When the gas-phase reaction MoF5(OMe) → MoF5 + OMe is calculated with PBE0-D3(BJ), the length of the Mo-O bond to the dissociating ligand before dissociation is 1.797 angstrom, the Σ(Wiberg-Mayer bond orders) to the leaving ligand is 1.15, the reciprocal of the compliance constant of the bond that breaks is 492 N/m, the Bader charge of the leaving ligand in the reactant is -0.29 e and the bond snapping energy (electronic, unrelaxed fragments) is 378 kJ mol⁻¹.
When the gas-phase reaction MoF2(OH)3 → MoF2(OH)2 + OH is calculated with PBE0-D3(BJ), the length of the Mo-O bond to the dissociating ligand before dissociation is 1.872 angstrom, the Σ(Wiberg-Mayer bond orders) to the leaving ligand is 0.96, the reciprocal of the compliance constant of the bond that breaks is 376 N/m, the Bader charge of the leaving ligand in the reactant is -0.49 e and the bond snapping energy (electronic, unrelaxed fragments) is 416 kJ mol⁻¹.